Simulation summary

When P substituting for O (next to 1 Te) in gamma-TeO2 (P212121) (6.25% P) is calculated with HSE06, the calculated occupied-unoccupied gap is 1.660 eV, the total spin magnetic moment of the cell is 1 μ_B and the maximum spin magnetic moment on a single atom is 0.540 μ_B.
We ran OFR2 on ZnY4Se3 (No. 221) and found that its calculated occupied-unoccupied gap is 0.000 eV.
When H2VSeO5 (No. 2) is calculated with HSE06+D3(BJ), the calculated occupied-unoccupied gap is 3.319 eV and the maximum spin magnetic moment on a single atom is 1.069 μ_B.
We ran PBEsol0 on the neutral V(Cd) defect (site 2 of 3) in Hg3Cd3SeTe5 (No. 156) (36-atom cell) (remark: doubtful: the moment doesn't fit the electron count, so bands are partly filled on this k-mesh) and found that its calculated occupied-unoccupied gap is 0.000 eV, its total spin magnetic moment of the cell is 0.500 μ_B and its maximum spin magnetic moment on a single atom is 0.072 μ_B.
When a neutral Sn vacancy (site 2 of 3) in Sn3GeO8 (Cm) (36-atom cell) is calculated with HSE06, the calculated occupied-unoccupied gap is 1.242 eV, the total spin magnetic moment of the cell is 4 μ_B and the maximum spin magnetic moment on a single atom is 0.758 μ_B.
When In2NP (Cm) is calculated with HSE06, the calculated occupied-unoccupied gap is 0.000 eV.
When the Si(Ga) defect (site 2 of 4) in Ga4In4SeTe7 (No. 6) (1 in 8) is calculated with r²SCAN+D3(BJ), the calculated occupied-unoccupied gap is 0.000 eV.
When the Li(C) defect in rhombohedral graphite (C) (No. 166) (1 in 64) is calculated with HSE06 (remark: doubtful), the calculated occupied-unoccupied gap is 0.067 eV.